DFT results

NiCu2 (space group Cmcm) / PET-OMat-S (machine-learned potential) / volume per atom 11 Å3/atom
γ-TiCu, -1.5% isotropic strain within the (110) plane / r2SCAN+D3(BJ) / density of states N(E) averaged over approximately EF ± 0.2 eV 0.544 states/eV per atom / mean Fermi speed 4.126 10⁵ m/s / strain energy Es 5.886 meV per atom / average in-plane normal stress (+ tensile, − compressive) -4.873 GPa
CuAgMnSbS4 (space group I-4, No. 82) / DFT (r2SCAN) / density of states N(E) averaged over approximately EF ± 0.4 eV 0.267 states/eV per atom / degree of spin polarisation around EF 29.45 % / highest zone-center phonon frequency of the computed cell 289.5 cm^-1 / maximum local spin moment 4.157 μB
CdHgZn2S4 (space group I-4) / hybrid DFT (HSE06) / ΔEf -0.7 eV atom⁻¹